Pt2S2ClF3 in P1 / rVV10 / E_f: -0.95 eV per atom
KSrBiBr6 in P312 / DFT-HSE06 / E_f: -1.62 eV per atom
Na₂AgBi in Cmcm, no. 63 / DFT-HSE06 / E_f: -0.36 eV per atom
Sc₂ZrIn in Pmm2, no. 25 / r²SCAN+SOC / E_f: -0.27 eV per atom
cinnabar-type mercury monoxide / r²SCAN+D3(BJ) / E_f: -0.40 eV per atom; vs expt.: formation enthalpy = -0.4673 eV/atom (trigonal, 298.15 K)
Lu4SiGe3O14 in R-3m / WC (remark: doubtful: it includes the strain energy of another functional's geometry) / E_f: -2.81 eV per atom
VWN2 in P-62m / vdW-DF-cx (remark: doubtful: it includes the strain energy of another functional's geometry) / E_f: -1.15 eV per atom
Ag₂AlGaS₂Te₂ in P1, no. 1 / rev-vdW-DF2 / E_f: -0.50 eV per atom